r2SCAN+rVV10 predicts that a free-standing (112) slab of tetragonal (P42/nmc) HfO₂ with 6 cation layers (indices defined for lattice constants 3.6, 3.6, 5.2 Å, nothing adsorbed, not allowed to lower its symmetry) (remark: not checked against measurements; keeps its phase only while its symmetry is held; the k-mesh can miss a band edge) has an ionisation energy (mean of both faces) of 5.51 eV, an electron affinity (mean of both faces) of 1.47 eV and a computed band gap (counting any surface states) of 4.0 eV.

LAK on r2SCAN geometries gives an O atom (bonded to 1 In, 1 Ga and 2 Zn; 3.45 Å from the defect) at interstitial H (charge -1; as H on metal; nearest metals Ga at 1.5 Å, Ga at 2.3 Å, Zn at 2.5 Å, Zn at 3.0 Å and Ga at 3.1 Å) in amorphous InGaZnO_x (In/Ga/Zn molar ratio 1/1/4) (remark: such values missed their lab check; a learned potential made the glass; usually not the lowest form at this charge) a quadrupole coupling C_Q of ¹⁷O of 2.42 MHz.

rev-vdW-DF2 predicts that the reaction CH* → C* + H* on Rh(111) (remark: not checked against measurements) has a reaction energy (each species adsorbed separately) of 0.28 eV.

r2SCAN predicts that a Ga atom (bonded to 5 O; 3.73 Å from the defect) at an O vacancy (charge +2; the missing O was bonded to 2 In and 2 Zn; nearest metals In at 2.2 Å, Zn at 2.3 Å, Zn at 2.4 Å, In at 2.5 Å and In at 3.4 Å) in amorphous InGaZnO_x (In/Ga/Zn molar ratio 4/2/3) (remark: not checked against measurements; a learned potential made the glass; without the cell's charged background, about 0.2 eV higher per unit of positive charge; with the core hole its sign may differ) has an initial-state Ga 1s binding-energy shift (relative to its element's mean in the defect-free film) of 0.47 eV and an initial-state Ga 1s binding-energy shift (relative to the same atom without the defect) of 0.30 eV.

a collision-limit estimate on ωB97M-V//PBE0-D3(BJ) predicts that the gas-phase reaction [GaCl2(NEtMe)]2 → 2 GaCl2(NEtMe) (remark: not checked against measurements) has a log10 of an upper bound on the high-pressure rate constant in s⁻¹ (200 °C) of -5.1, a log10 of an upper bound on the high-pressure rate constant in s⁻¹ (300 °C) of -0.5 and a log10 of an upper bound on the high-pressure rate constant in s⁻¹ (400 °C) of 2.7.

LAK on r2SCAN geometries predicts that an O atom (bonded to 1 In, 1 Ga and 2 Zn; 3.33 Å from the defect) at an O vacancy holding two H (charge 0; as two H on metals; the missing O was bonded to 3 Ga; nearest metals Ga at 1.8 Å, Ga at 2.0 Å, Ga at 2.4 Å, Ga at 2.8 Å and Zn at 3.2 Å) in amorphous InGaZnO_x (In/Ga/Zn molar ratio 1/4/1) (remark: such values missed their lab check; a learned potential made the glass) has a quadrupole coupling C_Q of ¹⁷O of -2.78 MHz.

r2SCAN gives an In atom (neighbours O at 2.04, 2.17, 2.25 and 2.40 Å; nearest metal Zn at 3.09 Å; 1.6 Å from the defect) with the most spin in its sphere at an O vacancy (charge +1; the missing O was bonded to 2 In and 1 Ga; nearest metals In at 1.6 Å, In at 2.3 Å, Ga at 2.8 Å, Zn at 3.3 Å and Ga at 3.4 Å) in amorphous In-Ga-Zn oxide (In:Ga:Zn = 1:3:2) (remark: a learned potential made the glass; this form is never the stable one in HSE06) a net s spin on the atom (in its PAW sphere) of 0.141 electrons, a net p spin on the atom (in its PAW sphere) of 0.093 electrons and a net d spin on the atom (in its PAW sphere) of 0.002 electrons.

ωB97M-V//r2SCAN+rVV10 predicts that a full inhibitor layer of 3-hexyne (bound by hexyne + H* → C6H11*) on OH-terminated amorphous SiO₂ (4.1 OH nm⁻²) (1.45 nm² supercell, coverage of 3.4 molecules/nm²) (remark: r2SCAN+rVV10 missed its lab check on layers' densities and losses; one patch of a glass that a learned potential made; the layer with a gap isn't in its best packing; the slab has a lower form; this layer may not form) has a reaction energy of putting back the most weakly held molecule of -1.54 eV.

PBEsol on HSE06 geometries gives the vacancy-vacancy pair (VO–VZn) in ZnGaInO₄ in P2/m, no. 10 (Ga and Zn ordered in rows, charge +1, spin 1/2, on the O site with 2 Ga and 2 Zn at a mean 1.99 Å, about C1 symmetry, nucleus: Ga with 4 O at 1.84 to 1.96 Å, 3.84 Å from the atom with the most spin) (remark: the sign means little, as η is near 1) a quadrupole coupling eQVzz/h of ⁶⁹Ga of 17.9 MHz.

PBEsol on r2SCAN+rVV10 geometries predicts that a rutile cell of 16 TiO₂ formula units with 2 Ti replaced with Al and 1 O atom removed (most energetically favorable configuration examined, (101) film with -2% biaxial misfit strain, symmetry P1, ideal rutile parent-cell axes) (remark: this method missed its lab check; the rutile cell can't hold a distortion that may lower it; for one orientation of the dopants) has an optical permittivity along a of 6.36, an optical permittivity along b of 6.30 and an optical permittivity along c of 7.65.

r2SCAN with HSE06 band edges + a polaron self-interaction correction predicts that Na in an interstitial position (Naᵢ) in ordered Hf₀.₅Zr₀.₅O₂ in P2₁, no. 4 (ordered alloy, at the chemical-potential limit that minimizes the defect formation energy, μ_Na = -0.13 eV referenced to the element) (remark: a lower state may be missing; not checked against measurements) has a formation energy with Fermi level at valence band top (charge 0) of 4.19 eV.

r2SCAN+rVV10 gives the etch step (*Si)3Si(CH3) + HF(g) + H2O(g) → (*Si)2SiF(CH3) + *SiH + H2O(g) (HF breaking the Si-Si back bond, with H2O as the proton's relay) on CH₃-terminated Si(111) (one CH₃ per top-layer Si) (simulation cell of 1.15 nm²) a lower bound on the transition state's imaginary frequency of 1162 cm-1.

transition-state theory on ωB97M-V//r2SCAN+rVV10 gives Mo(CO)6 adsorbed on a full inhibitor layer of 2,2,6,6-tetramethyl-3,5-heptanedione (enol) (bound by Hthd + NH2* → C11H19O2* + NH3; 1.7 per nm²), less one molecule per cell, on amorphous Si3N4 with 4.3 NH2 and 4.3 NH per nm² (1.16 nm² cell) (remark: not checked against measurements; one patch of a glass that a learned potential made; the reference layer relaxed to a lower form; the slab has a lower form; with estimated vibrations) a Arrhenius activation energy of molecular desorption (250 °C) of 0.63 eV, a log10 of the rate constant of molecular desorption in s⁻¹ (150 °C) of 8.9, a log10 of the rate constant of molecular desorption in s⁻¹ (250 °C) of 10.4 and a log10 of the rate constant of molecular desorption in s⁻¹ (350 °C) of 11.3.

B2GP-PLYP-D3(BJ)//ωB97X-D3(BJ) predicts that gaseous Mo(allyl)(CO) (name: (allyl)(carbonyl)molybdenum) (remark: not checked against measurements; a ground state's spin is unsure; spin-contaminated) has a vertical ionization energy of 6.83 eV, an adiabatic ionization energy of 6.66 eV, a vertical electron affinity of 0.84 eV, an adiabatic electron affinity of 0.91 eV and an anion vertical detachment energy of 0.89 eV.

HSE06 gives Mg substituting for Si (MgSi) in 4H-SiC (4H polytype, charge -1, spin 1/2, on the quasi-cubic site of Si, about Cs symmetry, nucleus: Si with 4 C at 1.85 to 1.89 Å, 1.85 Å from the atom with the most spin, mean of 2 alike) a net spin on the atom (in its Voronoi cell) of 0.002 electrons, a net s spin on the atom (in its PAW sphere) of -0.003 electrons, a net p spin on the atom (in its PAW sphere) of -0.006 electrons and a net d spin on the atom (in its PAW sphere) of 0.009 electrons.

r2SCAN+rVV10//rev-vdW-DF2 gives the reaction CH3CH(CH3)O* → CH3C(CH3)O* + H* on Ru(0001) (remark: not checked against measurements) a reaction energy (each species adsorbed separately) of 0.09 eV.

r2SCAN on r2SCAN+rVV10 geometries gives a surface O atom (bonded to 2 Zr, and to C of the adsorbate; 0.1 Å above the adsorbate-free surface's top heavy atom) beside intact adsorbed hexafluoroacetylacetone (enol) on bare m-ZrO₂(-111) surface (0.75 nm⁻² coverage) (remark: at best metastable, as a reacted form is lower) a Bader charge of O (ground state) of -1.26 e and a Bader charge of O (with the core hole, counting its charge) of -0.75 e.

r2SCAN + transition-state theory with a kT/h prefactor predicts that near-interfacial V_O in an amorphous La₂O₃/SiO₂ bilayer, both layers amorphous (1.8 Å into the amorphous La2O3 from interface 1, total charge +1, reaction: H in the O vacancy → the vacancy + H on a nearby anion) (remark: one path at one site in one model; a lower spin state wasn't relaxed; not checked against measurements) has a log10 of the zero-point-corrected forward rate per second (at 125 °C) of -18.3 and a log10 of the zero-point-corrected forward rate per second (at 400 °C) of -5.3.

LDA on r2SCAN+rVV10 geometries predicts that Nb in place of Zr at the 180° domain wall on (010) in polar orthorhombic (Pca21) ZrO2 (with the tetragonal pattern reversed and the polar layers in register, which is locally Pbca, charge +1, defect at (0, 0, 0) of the non-polar parent's cell, one defect per 54 Å² of wall, wall moving with oxygen crossing the cation plane) (remark: not checked against measurements) has a barrier for the same area of wall without the defect of 0.690 eV.

r2SCAN-D4/SMD//B3LYP-D4 predicts that water attack facilitated by H₃PO₄(aq) on the SiN_x model cluster Si(OH)₃-NH₂ with rupture of the Si–N bond (3 additional explicit water molecules, 1 M etchant, associative mechanism) (remark: this method missed its lab check; in ωB97M-V/SMD it lies below a neighboring minimum, so is no barrier from that side) has a Gibbs energy of the second transition state relative to the separated reactants (H transfer, 25 °C) of -19.1 kJ/mol.

RPBE predicts that an Ag monomer at a B step, the kind with triangular microfacets, on Ag(111) (remark: the same calculation in r2SCAN+rVV10 missed its lab check on metal adatoms) has an adsorption energy at the step's foot, from the free atom (negative if bound) of -1.894 eV.

harmonic transition-state theory on r2SCAN+rVV10//rev-vdW-DF2 gives the reaction TiBr4* + Si* → TiBr3* + SiBr* on Si/Ti-terminated C54-TiSi2(131) (axes a < b < c) (remark: the same calculation in rev-vdW-DF2 missed its lab check on barriers) a log10 of the forward rate constant in s⁻¹ (200 °C, per site at unit coverages) of 1.1, a log10 of the forward rate constant in s⁻¹ (300 °C, per site at unit coverages) of 3.2, a log10 of the forward rate constant in s⁻¹ (400 °C, per site at unit coverages) of 4.6 and a log10 of the backward rate constant in s⁻¹ (300 °C, per site at unit coverages) of 8.4.

r2SCAN-D4//PBE0-D3(BJ) predicts that the gas-phase reaction RuBr3 + H2 → RuHBr2 + HBr (remark: not checked against measurements) has a reaction enthalpy at 298 K of 53.9 kJ/mol.

PBE0-D3(BJ) gives gaseous SiF3(OiPr) a dipole moment of 2.83 D, a HOMO energy of -9.16 eV, a computed HOMO-LUMO gap of 8.82 eV, a zero-point energy of 285.6 kJ/mol, a standard entropy at 298 K of 407 J/(mol K) and a harmonic wavenumber of the strongest infrared band of 1158 cm-1.

r2SCAN+rVV10 predicts that the band of the Ge-H stretch of GeH bonded to three Ge (one mode per cell) at the reacting site before the step PH3(g) → PH2* + H* (at two bonded surface atoms (bare Ge and bare Ge)) on otherwise hydrogen-covered germanium (110) face (in-plane cell area of 1.4 nm²) (remark: not checked against measurements; this method's intensities are noisy on Si and Ge, and weak ones by twofold or more) has an infrared intensity (per cell, field normal to the surface) of 12 km/mol.

rev-vdW-DF2 predicts that the reaction CH2CCH* → CHCCH* + H* on Co/Si-terminated CoSi2(110) has a C-H distance in the transition state (breaking bond) of 1.76 Å, a magnitude of the transition state's imaginary frequency (rigid slab) of 708 cm-1, a net Bader charge on the adsorbate in the transition state of -2.05 e and a zero-point correction to the forward barrier of -0.20 eV.

r2SCAN-D4//ωB97X-D3(BJ) predicts that the gas-phase dissociation Mo(NtBu)2(NMe2) → Mo(NtBu)2 + NMe2 (remark: not checked against measurements; a ground state's spin is unsure) has a bond dissociation energy at 0 K of 3.50 eV.

optB88-vdW//rev-vdW-DF2 predicts that CH3N(C)CH2CNC adsorbed on Ni(111) (remark: the same calculation in rev-vdW-DF2 missed its lab check) has a formation energy (against CH4(g), NH3(g) and H2(g)) of 6.75 eV.

PBEsol predicts that randomly placed Si atoms on Co sites in Co in P63/mmc (3.1 per 100 lattice sites, begun with parallel moments) has a density of states at the Fermi level of 0.85 states/(eV atom).

PBE0-D3(BJ) gives the gas-phase reaction GaMe2(iPr-amd) → GaMe2 + iPr-amd (iPr-amd: N,N'-diisopropylacetamidinato) (remark: not checked against measurements) a bond dissociation enthalpy at 298 K of 403.1 kJ/mol and a reaction entropy at 298 K and 1 bar of 199 J/(mol K).

HSE06 on r2SCAN geometries gives a Ga atom (bonded to 4 O; to 5 O without the defect; 2.01 Å from the defect) at an O vacancy (charge +2; the missing O was bonded to 1 In and 2 Ga; nearest metals Ga at 2.0 Å, In at 2.1 Å, Ga at 2.3 Å, Zn at 2.7 Å and In at 3.4 Å) in amorphous InGaZnO_x (In/Ga/Zn molar ratio 3/1/1) (remark: such values missed their lab check; a learned potential made the glass) a quadrupole coupling C_Q of ⁷¹Ga of 28.5 MHz.

LAK on r2SCAN geometries predicts that an In atom (bonded to 6 O at 2.10 to 2.28 Å) (the higher in coupling of 2 such) in amorphous InGaZnO_x (In/Ga/Zn molar ratio 1/1/2) (quenched structure 6, no defects) (remark: such values missed their lab check, which had only other elements; a learned potential made the glass) has a quadrupole coupling C_Q of ¹¹⁵In of 93 MHz.